Compound	Symmetry	System	Functional	Result
ZrGa2	#191	sheared by +1.5% between the [0001] and [11-20] axes	DFT-LDA	lowest optical phonon at the zone centre (negative if imaginary) -26.35 cm⁻¹
TiSnPtS6	#146	(0001) in-plane biaxial strain of -1.2%	rVV10	lowest optical phonon at the zone centre (negative if imaginary) -37.38 cm⁻¹
LiCa4B3N6	Im-3m	-	GGA-PBEsol	lowest optical phonon at the zone centre (negative if imaginary) 137.8 cm⁻¹
RbAuS2	#47	-	r²SCAN	hole mass (harmonic mean over directions) 0.820 m_e